When the reaction Hf* + 4 F* + 4 HI(g) → Hf vacancy + HfI4(g) + 4 HF(g) at a top Hf atom (originally bonded to 6 F) on a-HfOF$_{2}$ (periodic surface cell, 1.39 nm² in area) is calculated with HSE06-D3(BJ)//r2SCAN+rVV10 (remark: r2SCAN+rVV10 missed its lab check on which materials etch; one site of one small amorphous model), the net reaction energy per atom removed is 3.37 eV.
We ran rev-vdW-DF2//r2SCAN+rVV10 on the reaction Sn* + 4 F* + 4 CF3COOH(g) → Sn vacancy + Sn(CF3COO)4(g) + 4 HF(g) at a top Sn atom (originally bonded to 5 O and 1 F) on fluorinated rutile SnO$_{2}$ (110) facet with 9.3 × 10¹⁴ F atoms/cm² (periodic surface cell, 1.29 nm² in area) (remark: r2SCAN+rVV10 missed its lab check on which materials etch; sensitive to the slab's thickness) and found that its net reaction energy per atom removed is 4.52 eV.
We ran ωB97M-V//r2SCAN+rVV10 on the etch reaction NiF2(s) + 2 H2(g) → NiH2(g) + 2 HF(g) of NiF$_{2}$(s) in P42/mnm (remark: only r2SCAN+rVV10 has a lab check's verdict; another spin state is close in energy) and found that its net reaction energy per atom removed is 5.23 eV.
When the reaction Ni* + 2 Cl* + CH3OH(g) → NiCl(OCH3)(g) + HCl(g) at the added Ni atom (originally bonded to 4 Cl) on (10$\bar{1}$4) surface of NiCl$_{2}$ with one extra NiCl$_{2}$ unit (periodic surface cell, 1.44 nm² in area) is calculated with HSE06-D3(BJ)//r2SCAN+rVV10 (remark: r2SCAN+rVV10 missed its lab check on which materials etch), the net reaction energy per atom removed is 2.18 eV.
We ran r2SCAN+rVV10 on the etch reaction CrF3(s) + 2 CH4(g) → CrF(CH3)2(g) + 2 HF(g) of CrF$_{3}$(s) in R-3c and found that its net reaction energy per atom removed is 6.91 eV.
We ran HSE06-D3(BJ)//r2SCAN+rVV10 on the reaction Cu* + Br* + 2 pyridine(g) → Cu vacancy + CuBr(py)2(g) (py = pyridine) at a top Cu atom (originally bonded to 3 Br) on (110) CuBr (periodic surface cell, 1.78 nm² in area) (remark: not checked against measurements; the whole slab distorted, so it may not be the real surface) and found that its net reaction energy per atom removed is 0.83 eV.
We ran RPBE//r2SCAN+rVV10 on the etch reaction CoF2(s) + 2 Hhfac(g) → Co(hfac)2(g) + 2 HF(g) of CoF$_{2}$(s) in P42/mnm (remark: only r2SCAN+rVV10 has a lab check's verdict; another spin state is close in energy) and found that its net reaction energy per atom removed is 0.23 eV.
We ran HSE06-D3(BJ)//r2SCAN+rVV10 on the reaction Zr* + 4 F* + 4 Al(CH3)3(g) → Zr vacancy + Zr(CH3)4(g) + 4 AlF(CH3)2(g) at a top Zr atom (originally bonded to 6 F) on amorphous ZrF4 (1.39 nm² cell) (remark: r2SCAN+rVV10 missed its lab check on which materials etch; one site of one small amorphous model) and found that its net reaction energy per atom removed is 4.10 eV.
We ran HSE06-D3(BJ)//r2SCAN+rVV10 on the reaction Ba* + 2 F* + NH3(g) → Ba vacancy + BaF2(NH3)(g) at a top Ba atom (originally bonded to 7 F) on BaF2(111) (1.48 nm² cell) (remark: not checked against measurements) and found that its net reaction energy per atom removed is 5.19 eV.
When the reaction Hf* + 4 F* + Hhfac(g) → Hf vacancy + HfF3(hfac)(g) + HF(g) at a top Hf atom (originally bonded to 6 F) on HfF4(-111) (1.78 nm² cell) is calculated with rev-vdW-DF2//r2SCAN+rVV10 (remark: r2SCAN+rVV10 missed its lab check on which materials etch), the net reaction energy per atom removed is 2.34 eV.
We ran r2SCAN+rVV10 on the reaction Al* + 3 F* + DME(g) → AlF3(DME)(g) (DME = 1,2-dimethoxyethane) at the added Al atom (originally bonded to 5 F) on α-AlF3(01-12) with one added AlF3 unit (1.92 nm² cell) (remark: not checked against measurements) and found that its net reaction energy per atom removed is 1.74 eV.
We ran RPBE//r2SCAN+rVV10 on the etch reaction MnCl2(s) + 2 H2(g) → MnH2(g) + 2 HCl(g) of MnCl$_{2}$(s) in R-3m (remark: only r2SCAN+rVV10 has a lab check's verdict) and found that its net reaction energy per atom removed is 4.37 eV.
We ran r2SCAN+rVV10 on the etch reaction 1/2 La2O3(s) + 3 Htfac(g) → La(tfac)3(g) + 1.5 H2O(g) (tfac = trifluoroacetylacetonate) of bulk La2O3 in P-3m1 and found that its net reaction energy per atom removed is -0.49 eV.
When the reaction Hf* + 4 F* + 4 Hacac(g) → Hf vacancy + Hf(acac)4(g) + 4 HF(g) at a top Hf atom (originally bonded to 6 F) on ($\bar{1}$11) HfF$_{4}$ (periodic surface cell, 1.78 nm² in area) is calculated with r2SCAN+rVV10 (remark: this method missed its lab check on which materials etch), the net reaction energy per atom removed is 2.92 eV.
When the etch reaction CoCl2(s) + 2 Hdmae(g) → Co(dmae)2(g) + 2 HCl(g) (dmae = 2-dimethylaminoethoxide) of CoCl$_{2}$(s) in R-3m is calculated with RPBE//r2SCAN+rVV10 (remark: only r2SCAN+rVV10 has a lab check's verdict), the net reaction energy per atom removed is 1.13 eV.
When the reaction Pd* + 2 Cl* + 2 NMe3(g) → Pd vacancy + PdCl2(NMe3)2(g) at a top Pd atom (originally bonded to 4 Cl) on (110) surface of α-PdCl$_{2}$ (periodic surface cell, 1.55 nm² in area) is calculated with r2SCAN+rVV10 (remark: not checked against measurements), the net reaction energy per atom removed is 1.54 eV.
When the etch reaction Ni(s) + 2 Htfac(g) → Ni(tfac)2(g) + H2(g) (tfac = trifluoroacetylacetonate) of bulk Ni crystal in Fm-3m is calculated with RPBE//r2SCAN+rVV10 (remark: only r2SCAN+rVV10 has a lab check's verdict; another spin state is close in energy), the net reaction energy per atom removed is 0.59 eV.
When the reaction Zn* + 2 Cl* + 2 SMe2(g) → Zn vacancy + ZnCl2(SMe2)2(g) at a top Zn atom (originally bonded to 4 Cl) on delta-ZnCl$_{2}$ (100) (periodic surface cell, 1.82 nm² in area) is calculated with ωB97M-V//r2SCAN+rVV10 (remark: not checked against measurements), the net reaction energy per atom removed is 0.92 eV.
When the reaction Zr* + 4 F* + pyridine(g) → Zr vacancy + ZrF4(py)(g) (py = pyridine) at a top Zr atom (originally bonded to 6 F; already out on the surface, 6.4 Å from its lattice site) on fluorinated m-ZrO$_{2}$($\bar{1}$11) with 18.0 F/nm² (with surface reconstruction, 1.33 nm² surface cell) is calculated with r2SCAN+rVV10 (remark: not checked against measurements; the surface has many rebuilt forms, and lower ones may exist; the surface is metastable, as it has a lower form), the net reaction energy per atom removed is 1.40 eV.
When the reaction Y* + 3 HCl(g) + CH3CN(g) → Y vacancy holding 3 H + YCl3(CH3CN)(g) at a top Y atom (originally bonded to 5 O) on (111)-oriented bixbyite Y$_{2}$O$_{3}$ with a clean surface (periodic surface cell, 1.94 nm² in area) is calculated with rev-vdW-DF2//r2SCAN+rVV10 (remark: not checked against measurements), the net reaction energy per atom removed is -1.39 eV.
When the reaction Zn* + 2 F* + 2 HBr(g) → ZnBr2(g) + 2 HF(g) at the added Zn atom (originally bonded to 5 F) on (110) surface of ZnF$_{2}$ with one extra ZnF$_{2}$ unit (periodic surface cell, 1.65 nm² in area) is calculated with rev-vdW-DF2//r2SCAN+rVV10 (remark: r2SCAN+rVV10 missed its lab check on which materials etch), the net reaction energy per atom removed is 0.25 eV.
We ran HSE06-D3(BJ)//r2SCAN+rVV10 on the etch reaction CuCl(s) + C2H6(g) → Cu(C2H5)(g) + HCl(g) of CuCl(s) in F-43m (remark: only r2SCAN+rVV10 has a lab check's verdict) and found that its net reaction energy per atom removed is 4.14 eV.
When the reaction Mg* + 2 F* + 2 THF(g) → Mg vacancy + MgF2(THF)2(g) at a top Mg atom (originally bonded to 5 F) on (110) MgF$_{2}$ (periodic surface cell, 1.58 nm² in area) is calculated with RPBE//r2SCAN+rVV10 (remark: not checked against measurements), the net reaction energy per atom removed is 2.72 eV.
When the reaction Hf* + 4 Cl* + 2 Hacnac(g) → Hf vacancy + HfCl2(acnac)2(g) + 2 HCl(g) (acnac = 4-iminopent-2-en-2-olate) at a top Hf atom (originally bonded to 4 O and 3 Cl) on chlorine-terminated m-HfO$_{2}$($\bar{1}$11) with a Cl surface density of 9.2 nm⁻² (periodic surface cell, 1.31 nm² in area) is calculated with RPBE//r2SCAN+rVV10 (remark: r2SCAN+rVV10 missed its lab check on which materials etch; includes the strain of a crowded layer; may include a rearrangement of the surface), the net reaction energy per atom removed is -2.41 eV.